First-principles data

Crystal & Symmetry & System & Functional & Remark & Result \\
\hline
ordered Mg0.4Zn0.6Se0.8Te0.2(11-20) & R3m & 6.2 Å film & HSEsol+SOC & - & calculated Eg 2.87 eV \\
MnPdO4 & C2/m & freestanding sheet, 1 layer & HISS & not the ground state & electron band mass 0.72 m0 \\
LaZnPS & R-3m & neutral antisite Zn on the La sublattice, 32-atom cell, from the pure elements & DFT (r2SCAN) & - & E_form 4.75 eV \\
ordered Ta0.5Nb0.5Mo3 & P4/mmm & neutral antisite Nb on the Mo sublattice (site 3 of 3), 32-atom cell & DFT-PBEsol & - & average DOS within approximately ±0.4 eV of the Fermi level 0.541 states/eV per atom \\
LiZn3Sc8Ni4 & I4/mmm & - & GAM & - & enthalpy of formation -0.25 eV/atom \\
Ta2VFe3 & P63/mmc & - & DFT-PBEsol & - & bulk modulus 229 GPa \\
chalcopyrite ZnGeAs2 & I-42d & Be substituting for Zn, 1 in 8 & DFT-PBEsol & doubtful & ΔE_sub 0.02 eV \\
Y4Ir7Ge6 & Im-3m & neutral Ge monovacancy, 34-atom cell, from the pure elements & PET-OMat-S (machine-learned potential) & - & E_form 2.68 eV \\
Sc4C2F(11-20) & R-3m & 8.2 Å film & DFT (r2SCAN) & - & average DOS within approximately ±0.2 eV of the Fermi level 0.628 states/eV per atom \\
ordered Mg0.75Zn0.25Se & P-43m & - & PET-OMat-S (machine-learned potential) & - & enthalpy of formation -1.11 eV/atom \\
Ni4PdAg3 & Fmmm & - & EAM (force field) & - & transverse sound velocity vt of the polycrystalline aggregate 1.950 km s⁻¹; Debye temperature derived from elastic moduli 270.5 K \\
Zr4CoGa & P4/mcc & - & r2SCAN+rVV10 & - & average DOS within approximately ±0.4 eV of the Fermi level 1.185 states/eV per atom \\
Ti4FeNi & Cmmm & - & DFT-PBEsol & - & V/N 13.9 Å³/atom \\
K2CdGeSe4 & I-42m & (001) surface, 16.9 Å film & DFT (r2SCAN) & - & surface energy per unit area 0.75 J/m² \\
Mg14YSn & Amm2 & - & DFT (LDA) & - & average DOS within approximately ±0.4 eV of the Fermi level 0.482 states/eV per atom \\
Ti3Te(111) & Pm-3m & 7.1 Å film & DFT (LDA) & doubtful: it includes the strain energy of another functional's geometry & surface energy per unit area 1.56 J/m² \\